{"formula": "Pb3O5", "sg": "Cmce", "xc": "HSE06", "calculated band-gap energy [eV]": 1.93}
{"formula": "C3 Mn2 Zr2", "sg": "C2/m", "xc": "r²SCAN", "calculated band-gap energy [eV]": 0.00}
{"formula": "B1 F5 Ni1", "sg": "C2/c", "xc": "HSE06", "calculated band-gap energy [eV]": 5.81}
{"formula": "K1 O7 Pu2 Rb2", "sg": "I4/mmm", "xc": "HSE06", "calculated band-gap energy [eV]": 0.00}
{"formula": "Ac2 Sb1 Te6 Tl3", "sg": "C2/m", "xc": "r2SCAN+rVV10", "calculated band-gap energy [eV]": 0.85}
{"formula": "LiPtInO4", "sg": "Imma", "xc": "HSE06", "calculated band-gap energy [eV]": 3.32}
{"formula": "Ac1 Br6 In2 Tl1", "sg": "R3", "xc": "HSE06", "calculated band-gap energy [eV]": 3.44}
{"formula": "Cl5 Cs1 Pu1", "sg": "C2/c", "xc": "HSE06", "calculated band-gap energy [eV]": 2.48}
{"formula": "I2 O8 U1", "sg": "P2₁/c", "xc": "r²SCAN", "calculated band-gap energy [eV]": 2.61}
{"formula": "SrCu9Si2", "sg": "I41/amd", "xc": "r²SCAN", "calculated band-gap energy [eV]": 0.00}
{"formula": "F6 K1 Os1", "sg": "R3̄", "xc": "HSE06", "calculated band-gap energy [eV]": 3.81}
{"formula": "Np1 O6 Pb1 Rb2", "sg": "Fm3̄m", "xc": "HSE06", "calculated band-gap energy [eV]": 2.45}
{"formula": "Ca2NiCoSi4O12", "sg": "C2", "xc": "HSE06", "calculated band-gap energy [eV]": 4.87}
{"formula": "F6 Ga1 Na1 Ni1", "sg": "P4₂nm", "xc": "HSE06", "calculated band-gap energy [eV]": 6.46}
{"formula": "C₉H₁₄BrCl₃", "sg": "P1̄", "xc": "HSE06", "calculated band-gap energy [eV]": 5.53}
{"formula": "Ag1 Cl6 Cs2 Sn1", "sg": "I4/mmm", "xc": "r2SCAN+rVV10", "calculated band-gap energy [eV]": 0.00}
{"formula": "Ag1 Br4 Sb1", "sg": "C2/c", "xc": "HSE06", "calculated band-gap energy [eV]": 2.77}
{"formula": "K1 O3 P1", "sg": "Pnma", "xc": "HSE06", "calculated band-gap energy [eV]": 6.80}
{"formula": "Rb4NpF10", "sg": "I4/m", "xc": "HSE06", "calculated band-gap energy [eV]": 1.15}
{"formula": "SbAsF8", "sg": "P21/m", "xc": "HSE06", "calculated band-gap energy [eV]": 5.45}
{"formula": "C₁₂H₁₆I₃KMnO₁₅", "sg": "P1", "xc": "HSE06", "calculated band-gap energy [eV]": 2.68}
{"formula": "F3 H4 Mn1 N1", "sg": "Pnma", "xc": "HSE06", "calculated band-gap energy [eV]": 5.37}
{"formula": "C₂₄H₃₈N₂O₄", "sg": "P1̄", "xc": "r2SCAN+rVV10", "calculated band-gap energy [eV]": 3.18}
{"formula": "defect chalcopyrite CdIn₂Se₄", "xc": "HSE06", "calculated band-gap energy [eV]": 1.85, "experiment": "band gap = 1.3 eV (β, indirect, absorption edge)"}
{"formula": "Ca2 Na3 Nb1 Se6", "sg": "C2/m", "xc": "HSE06", "calculated band-gap energy [eV]": 1.30}
{"formula": "Ce2 Rb3 Sc1 Se6", "sg": "C2/m", "xc": "HSE06", "calculated band-gap energy [eV]": 2.79}
{"formula": "Bi1 Cl6 In1 Tl2", "sg": "R3", "xc": "HSE06", "calculated band-gap energy [eV]": 2.77}
{"formula": "Co5 Ir6 Rh1", "sg": "Immm", "xc": "r²SCAN", "calculated band-gap energy [eV]": 0.00}
{"formula": "Ca₂Co₂B₂P₄O₁₆(OH)₂·4H₂O", "sg": "P1̄", "xc": "HSE06", "calculated band-gap energy [eV]": 5.02}
{"formula": "Ca1 Cl6 Rb4", "sg": "R3̄c", "xc": "HSE06", "calculated band-gap energy [eV]": 6.45}
{"formula": "Ba4 O1 S3", "sg": "Pmm2", "xc": "HSE06", "calculated band-gap energy [eV]": 3.09}
{"formula": "Y3Ru3Ga", "sg": "Cmcm", "xc": "r²SCAN", "calculated band-gap energy [eV]": 0.00}